First-principles data

Calculations on GePt₂SiSr (space group P4/nmm) with r2SCAN yield an interband ε2 (0.5 eV) of 54, an interband ε2 (0.75 eV) of 47, an interband ε2 (1 eV) of 31, an interband ε2 (1.25 eV) of 29, an interband ε2 (1.5 eV) of 20 and an interband ε2 (2 eV) of 12.